DFT results

Within HSE06@PBE, the (010) surface of monoclinic NaOH (P21/m) (8.4 Å film) is found to have a calculated lowest direct bandgap of 4.307 eV. Within BKS (force field), the (001) facet of moganite (SiO2) (13.7 Å film) (remark: doubtful) is found to have a surface energy of 3.08 J m-2. In experiments on SiO2 (phase not stated), the mean surface energy is 0.287 J/m² (surface free energy in vacuo). A nanosheet of Bi2S3 (R-3m) (2 layers) was studied in HSE03, where its calculated lowest direct bandgap equals 1.146 eV. In the lab, Bi2S3 (Pnma) shows a smallest direct gap of 1.7 eV (electrodeposited film). Mg2PBr(11-20) (R3m) (12.7 Å film) was studied in HSE06@PBE, where its CBM depth below vacuum equals 3.87 eV.